bare Ru(0001) versus amorphous HfO2 with 6.7 OH per nm², initial uptake of HfI4 after the inhibitor 3-hexyne (100 Pa; a layer with a one-molecule gap in each cell wherever it stays), precursor at 10 Pa; transition-state theory on rev-vdW-DF2//r2SCAN+rVV10 (no better than guessing on published processes) (remark: this method missed its lab check on sticking probabilities; first steps on ideal surfaces, not a film's selectivity; one patch of a glass that a learned potential made; this approach missed its lab check on selectivity; uptake on HfO2 may be too high; uptake on Ru(0001) is rough); lg of the substrate-to-substrate uptake rate ratio, Ru(0001) divided by HfO2, T = 150 °C: -6.2; lg of the substrate-to-substrate uptake rate ratio, Ru(0001) divided by HfO2, T = 250 °C: -5.9; lg of the substrate-to-substrate uptake rate ratio, Ru(0001) divided by HfO2, T = 350 °C: -5.6